Zr2TiNb3N6 [P3m1], neutral Zr vacancy (site 2 of 2), 48-atom cell, from the pure elements
functional: DFT (PBEsol)
formation energy E_f: 3.3 eV

SrLaNiO4 [Cmcm, orthorhombic]
functional: r2SCAN-L
mean density of states in a window of roughly ±0.4 eV centred on EF: 0.171 states/eV per atom

InBiS, I substituting for S in a sheet, 1 in 12
functional: r2SCAN+D3(BJ)+SOC
remark: doubtful: it includes the strain energy of another functional's geometry
substitution energy E_sub: 1.1 eV

SrAgIn2Sn(100) slab [I4mm, tetragonal], t_film = 9.2 Å
functional: HSE06 hybrid DFT
remark: doubtful
mean density of states in a window of roughly ±0.2 eV centred on EF: 0.413 states/eV per atom

CdZnSeTe [I212121, orthorhombic], substitutional bismuth on the selenium site (Bi(Se)) (site 2 of 2), 1 out of 8
functional: r2SCAN meta-GGA
remark: doubtful
substitution energy E_sub: 2.4 eV

MgPb2Sn2S5 [R3m, rhombohedral]
functional: DFT (PBEsol)
V/N: 23 Å³ per atom

Ti6In2N [P-3m1, trigonal]
functional: r2SCAN meta-GGA
unit-cell edge length a: 5.932 Å
unit-cell parameter c: 4.793 Å

Sr3Ir2Ga4(010) slab [C2/m, monoclinic], t_film = 8.9 Å
functional: vdW-DF
remark: doubtful: it includes the strain energy of another functional's geometry
specific surface energy: 0.9 J/m²

Cd3ZnSe4 [Pm, monoclinic], neutral cadmium vacancy (V(Cd)) (site 3 of 3), 32 atoms per supercell, pure elements as reference
functional: HSE06 hybrid DFT
remark: doubtful: it includes the strain energy of another functional's geometry
formation energy E_f: 4.4 eV

SnGeSe3 [P21/c, monoclinic], atomically thin sheet, number of layers: 2
functional: HISS
calculated minimum vertical band gap: 1.915 eV
hole conductivity effective mass (directional harmonic mean): 0.479 m_0

IrCo6Ni5 [Cmmm, orthorhombic]
functional: DFT-LDA
mean density of states in a window of roughly ±0.4 eV centred on EF: 1.351 states/eV per atom
spin polarisation of the electronic states near the Fermi level: -46.66 %
max. atomic spin moment ms: 1.602 Bohr magnetons

Zr3B4 [Immm, orthorhombic]
functional: SOGGA
remark: doubtful: it includes the strain energy of another functional's geometry
enthalpy of formation: -0.9 eV/atom

BaAuSb [P63/mmc, hexagonal], substitutional rubidium on the barium site (Rb(Ba)), 1 out of 8
functional: HSE06 hybrid DFT
calculated energy gap between occupied and unoccupied states: 0.000 eV

FrCuO(100) slab [Cmcm, orthorhombic], t_film = 12.2 Å
functional: HSE06 hybrid DFT
calculated bandgap: 1.7 eV

Ga4Al3P3As4 [R3m, rhombohedral], neutral arsenic vacancy (V(As)) (site 3 of 4), 42 atoms per supercell
functional: r2SCAN+rVV10
cell spin magnetic moment: 1 Bohr magnetons
max. atomic spin moment ms: 0.109 Bohr magnetons

Mn2Pd3Ag5Au [Cm]
functional: HSE06 hybrid DFT
remark: doubtful: it includes the strain energy of another functional's geometry
ΔH_mix relative to Mn2Pd3Au6 (C2/m) and Mn2Pd3Ag6 (C2/m): -3.624 meV atom⁻¹

LaCoPoO6 [P312, trigonal]
functional: optPBE-vdW
remark: doubtful
hole conductivity effective mass (directional harmonic mean): 2.880 m_0

IrPTe, slab model of the (100) surface, around 10 Å in thickness, indices relative to the ordered structure's axes
functional: DFT-LDA
electron work function: 5.0 eV

In10Sn4Bi [I4/m, tetragonal], substitutional silicon on the indium site (Si(In)) (8-fold site), 1 out of 20
functional: DFT (PBEsol)
mean density of states in a window of roughly ±0.4 eV centred on EF: 0.457 states/eV per atom

Ta3W2N5 [P-6m2], neutral N vacancy (site 3 of 3), 40-atom cell, from the pure elements
functional: r2SCAN+SOC
formation energy E_f: 4.1 eV

LiMnF4(010) slab [P21/c, monoclinic], t_film = 11.6 Å
functional: HSE06 hybrid DFT
specific surface energy: 0.3 J/m²

Y5PtAu4 [P4/mmm], (101) surface, 13.9 Å film
functional: HSE12s
electron work function: 3.4 eV

Cs2Ga2As2O, slab model of the (110) surface, ~8 Å thick, indexed on the ordered crystal's axes, outermost Cs replaced by K
functional: TASK
ionisation energy: 3.4 eV

InGa2AsSb2(010) slab [Imm2, orthorhombic], t_film = 12.9 Å
functional: HISS
ionisation energy: 5.3 eV

MnAl2Ge [Cmcm]
functional: DFT (PBEsol)
V/N: 14 Å³ per atom

TiNi6Ge [P4/mmm, tetragonal], neutral nickel vacancy (V(Ni)) (next to 4 Ge and 8 Ni), 32 atoms per supercell, pure elements as reference
functional: r2SCAN meta-GGA
formation energy E_f: 1.1 eV

TaW2Mo(110) slab [Fm-3m, cubic], t_film = 4.5 Å
functional: r2SCAN meta-GGA
avg. NN distance rNN: 2.608 Å
film thickness t from the outermost nuclear positions: 2.371 Å
minimum interatomic distance: 2.582 Å

Ca3Cu4Ga4 [I-43m]
functional: DFT-LDA
remark: doubtful: it includes the strain energy of another functional's geometry
enthalpy of formation: -0.4 eV/atom

YFeIrSi2(100) slab [I-4m2, tetragonal], t_film = 8.0 Å
functional: r2SCAN meta-GGA
mean density of states in a window of roughly ±0.2 eV centred on EF: 0.516 states/eV per atom
spin polarisation of the electronic states near the Fermi level: -26.70 %
max. atomic spin moment ms: 2.731 Bohr magnetons

Ga2Te4Se [C2/m, monoclinic]
functional: DD-RSH-CAM
calculated bandgap: 0.9 eV

TiNiGe2 [P4/nmm, tetragonal]
functional: PET-OMat-S (machine-learned potential)
enthalpy of formation: -0.5 eV/atom

LiCrSe2 [R-3m, rhombohedral]
functional: r2SCAN meta-GGA
net magnetic moment μ: 0.8 Bohr magnetons per atom